| compound | symmetry | system | theory | remark | result | experimental value |
|---|---|---|---|---|---|---|
| lonsdaleite-type Sn(0001) | - | 11.3 Å film, hydrogen-capped | rSCAN | doubtful: it includes the strain energy of another functional's geometry | surface energy relative to the bulk and H2 molecules 0.369 J/m² | - |
| monoclinic Ti<sub>4</sub>MoWNi<sub>2</sub>Si<sub>8</sub> | Cm | - | PET-OMat-S (machine-learned potential) | - | shear modulus (Hill average) 68.17 GPa; Young's modulus (Hill average) 178.6 GPa; highest zone-centre vibration of the computed cell 467.2 cm⁻¹; energy of mixing from Ti2MoNiSi4 and Ti2WNiSi4 in the Pm structure -0.416 meV/atom | - |
| MoAlB MAB phase | Cmcm | v<sub>Mo</sub><sup>0</sup>, 30-atom cell | r2SCAN | - | density of states within about 0.4 eV of the Fermi level 0.274 states/eV per atom | - |
| BaO6RuSnSr | I-4 | - | PBE | - | density 6.563 g/cm³; mean distance to the nearest neighbour 2.161 Å; lattice constant a 5.758 Å; lattice constant c 8.254 Å; mean distance from Sr to its 8 nearest neighbours 2.735 Å; mean distance from Ba to its 8 nearest neighbours 2.808 Å | - |
| rhombohedral InGaSe<sub>2</sub> | R3m | Zn<sub>Ga</sub>, 1 in 7 | PET-OMat-S+D3(BJ) (machine-learned potential) | - | substitution energy 0.34 eV | - |
| trigonal CdHgSTe | P3m1 | S<sub>Cd</sub><sup>0</sup>, 36-atom cell, from the pure elements | PBEsol | doubtful | defect formation energy 2.33 eV | - |
| monoclinic AgSe | C2/c | - | LDA | - | density of states at the Fermi level 0.420 states/eV per atom; mean Fermi velocity 6.341 10⁵ m/s | - |
| AuCuSn2 | P-3m1 | (11-20) surface, 6.5 Å film | PBE | - | mean distance to the nearest neighbour 2.692 Å; distance between the film's outermost nuclei 4.303 Å; shortest distance between two atoms 2.648 Å | - |
| ScInO3 | R3c | (11-20) surface, 5.4 Å film | vdW-DF-cx | doubtful: it includes the strain energy of another functional's geometry | surface energy 1.45 J/m² | - |
| Al5GaAs6 | P31m | (10-10) surface, 6.1 Å film | PBEsol | - | calculated smallest direct gap 1.269 eV | - |
| monoclinic Y<sub>2</sub>ScInN<sub>4</sub>(010) | Cm | 6.8 Å film | PET-MAD-S 1.6 (machine-learned potential) | - | surface energy 2.15 J/m² | - |
| Ag2CuSn | Pmm2 | - | MACE-MPA-0 (machine-learned potential) | - | shear modulus (Hill average) 19.81 GPa; Young's modulus (Hill average) 54.54 GPa; Poisson's ratio (Hill average) 0.376 | - |
| BiSbSe<sub>2</sub>Te | - | Cl<sub>Se</sub> (next to 1 Bi and 2 Sb) in a sheet, 1 in 8 | PBEsol | - | lattice constant a 4.216 Å; lattice constant b 7.242 Å; height between the outermost atoms 7.039 Å; mean distance from the doped site to its 3 nearest neighbours 2.904 Å; change in area per atom 3.470 % | - |
| CaMgF4 | Cmmm | (010) surface, 7.1 Å film | PBE+D3 | doubtful: the cell isn't fully relaxed | surface energy 0.62 J/m² | - |
| scheelite HfGeO<sub>4</sub>(001) | - | 5.2 Å film | HSE06@PBE | - | electron affinity 3.44 eV | - |
| C15 LaRu2 | Fd-3m | - | PBE | - | lattice constant a 7.709 Å; density 9.890 g/cm³; mean distance to the nearest neighbour 2.882 Å; mean distance from Ru to its 6 nearest neighbours 2.725 Å | a = 7.703 Å (cubic Laves phase) |